Computed values

Crystal  Symmetry  System  Theory  Remark  Result
Cs<sub>3</sub>Tl<sub>2</sub>GaO<sub>6</sub> (cesium thallium gallium oxide)  C2/m  -  rMS-RPBEl  doubtful  hole effective mass (harmonic mean over directions) 1.661 m_e
Au4Cu  I4/mmm  neutral Au vacancy (next to 8 Au and 4 Cu), 25-atom cell, Au-rich  vdW-DF3-opt1  doubtful: it includes the strain energy of another functional's geometry  formation enthalpy 1.07 eV
Sr2In2O5  C2/m  (100) surface, 14.4 Å film  r2SCAN+rVV10  -  calculated VBM–CBM gap 1.86 eV
Cu<sub>2</sub>GeTe<sub>3</sub>(010) surface  Imm2  12.6 Å film  r2SCAN  -  DOS near E<sub>F</sub> (about ±0.2 eV) 0.151 states/eV per atom
Ti<sub>2</sub>Mo<sub>2</sub>N<sub>3</sub> (titanium molybdenum nitride)  I4/mmm  (100)-oriented surface, 10.5 Å film  vdW-DF3-opt1  -  calculated VBM–CBM gap 0.00 eV
TaMoNiAl  F-43m  (110) surface, 10.8 Å film  PBEsol  -  work function 4.52 eV
Ti<sub>3</sub>Au<sub>5</sub> intermetallic  P4/mmm  (110)-oriented surface, 7.2 Å film  PBEsol  -  magnetic moment per atom 0.19 μB/atom
FeCo<sub>5</sub>Zn<sub>2</sub> intermetallic  I4/mmm  (100)-oriented surface, 9.8 Å film  PBEsol  -  surface energy γ 2.33 J/m²